Computed values

Q: What does r²SCAN on r²SCAN+rVV10 geometries give for an O atom (bonded to N) of intact adsorbed N2O on bare anatase TiO2(101) (coverage 0.86 per nm²)?
A: The atoms-in-molecules (AIM) charge on O in the ground state is -0.29 e.

Q: What does DFT-r2SCAN give for Ge on Zr's site next to Ge on Zr's site in monoclinic ZrO2 [P21/c] (charge -2)?
A: The atoms-in-molecules (AIM) charge of one oxygen atom 3.8 Å from the defect's center is -1.30 e, the atoms-in-molecules (AIM) charge of one oxygen atom 3.9 Å from the defect's center is -1.31 e, the atoms-in-molecules (AIM) charge of one zirconium atom 4.0 Å from the defect's center is 2.65 e, the atoms-in-molecules (AIM) charge of one oxygen atom 4.4 Å from the defect's center is -1.32 e, the atoms-in-molecules (AIM) charge of one zirconium atom 4.4 Å from the defect's center is 2.66 e and the atoms-in-molecules (AIM) charge of one oxygen atom 4.9 Å from the defect's center is -1.30 e.

Q: What does r²SCAN on r²SCAN+rVV10 geometries give for a surface O atom (bonded to O and 5 La; 3.5 Å below the adsorbate-free surface's top heavy atom) beside reacted ClF3 (split into ClF2 (on La) and F (on La)) on hydroxylated hexagonal La2O3(0001), with 10.0 OH per nm² (coverage 0.83 per nm²) (remark: one of several forms of this termination; the surface is metastable, as it has a lower form; other products may be lower)?
A: The atoms-in-molecules (AIM) charge on O in the ground state is -0.78 e.

Q: What does r²SCAN on r²SCAN+rVV10 geometries give for an O atom (bonded to C, and to Hf of the surface) of intact adsorbed COS on hydroxylated monoclinic HfO2(-111), with 2.3 terminal OH and 2.3 bridging OH per nm² (coverage 0.76 per nm²) (remark: at best metastable, as a reacted form is lower)?
A: The atoms-in-molecules (AIM) charge on O in the ground state is -1.22 e, the q_Bader(O) with the core hole (hole charge included) is -0.71 e and the extra electrons in the adsorbate's Bader volumes with the core hole relative to the ground state (overestimate of charge transfer) is 0.31.

Q: What does DFT-r2SCAN give for Te substituting for O (Te_O) in β-Ga2O3 [No. 12] (defect charge +2, O site with CN = 3, host d(O–Ga) = 1.84–1.94 Å)?
A: The atoms-in-molecules (AIM) charge of one oxygen atom 2.0 Å from the defect's center is -1.20 e, the atoms-in-molecules (AIM) charge of one gallium atom 2.5 Å from the defect's center is 1.81 e, the atoms-in-molecules (AIM) charge of one gallium atom 2.6 Å from the defect's center is 1.81 e, the atoms-in-molecules (AIM) charge of one gallium atom 2.7 Å from the defect's center is 1.88 e, the atoms-in-molecules (AIM) charge of one oxygen atom 2.8 Å from the defect's center is -1.29 e and the atoms-in-molecules (AIM) charge of one oxygen atom 2.9 Å from the defect's center is -1.30 e.

Q: What does r²SCAN on r²SCAN+rVV10 geometries give for a surface O atom (bonded to H and 2 Al, and to Hf of the adsorbate; donating 2 H bonds to O; level with the adsorbate-free surface's top heavy atom; one of 2 alike) beside the adsorbed product of the step O-H* + Hf(NEtMe)4 → O-Hf(NEtMe)3* + HNEtMe on α-Al2O3 (0001) (hydroxylated, bridging OH: 15.3 nm⁻²) (areal coverage of 0.73 per square nanometer) (remark: the product may have lower forms)?
A: The atoms-in-molecules (AIM) charge on O in the ground state is -1.50 e, the q_Bader(O) with the core hole (hole charge included) is -1.10 e and the initial-state O 1s CLS range over like atoms (max − min) is 0.25 eV.

Q: What does r²SCAN on r²SCAN+rVV10 geometries give for an O atom (in C8H24GeO2SbSi2; bonded to C and Ge; accepting an H bond from O; one of 2 alike) of the adsorbed product of the step O-Ge(OMe)3* + Sb(SiMe3)3 → O-Ge(OMe)2(Sb(SiMe3)2)* + SiMe3(OMe) (earlier: Ge(OMe)4 binds at O-H and loses OMe as MeOH) on hydroxylated α-cristobalite SiO2(101) (single silanols, 4.9 OH/nm²) (areal coverage of 0.61 per square nanometer) (remark: the product may have lower forms)?
A: The atoms-in-molecules (AIM) charge on O in the ground state is -1.19 e and the initial-state O 1s CLS range over like atoms (max − min) is 0.06 eV.

Task: estimate the r²SCAN on r²SCAN+rVV10 geometries result for a surface O atom (bonded to H and Zn; accepting 2 H bonds from O; 0.6 Å above the adsorbate-free surface's top heavy atom) beside intact adsorbed H2O on hydroxyl-terminated wurtzite ZnO(0001) with bridging OH at a surface density of 5.6 nm⁻² (areal coverage of 0.92 per square nanometer) (remark: the slab has an unscreened polarization field; a bond of the surface opens).
Answer: atoms-in-molecules (AIM) charge on O in the ground state -1.27 e and q_Bader(O) with the core hole (hole charge included) -0.81 e

Q: What does DFT-r2SCAN give for a defect pair of La substituting for Hf and interstitial H (La_Hf–H_i) in ordered Hf0.5Zr0.5O2 [No. 7] (polar orthorhombic phase, Hf and Zr in alternate (001) planes, charge 0, atom: O with 2 Zr at 2.13 to 2.23 Å, 1 Hf at 2.17 Å and 1 La at 2.45 Å, 2.4 Å from the defect)?
A: The QTAIM atomic charge of O in the ground state is -1.35 e and the change in O Bader charge relative to the perfect crystal is -0.01 e.